Computed values

Crystal & Space group & Functional & Electron band mass [m₀] \\
\hline
Ca₃UP₄ & P2/c, No. 13 & r²SCAN & 9.80 \\
triclinic Hg$_3$Sb$_2$Br$_2$ & P-1 & r2SCAN+rVV10 & 0.13 \\